Calculated properties

[HSE06 ΔSCF on r2SCAN geometries] low-density amorphous structure of InGaZnO4 at 5.24 grams per cubic centimetre, Zn atom (neighbours O at 1.86, 1.93, 2.03 and 2.12 Å; nearest metal Ga at 2.77 Å), defect-free, melt-quenched sample 3 (remark: not checked against measurements; a learned potential made the glass): Zn 2p XPS binding energy shift vs. the mean over Zn atoms in the defect-free film = -0.18 eV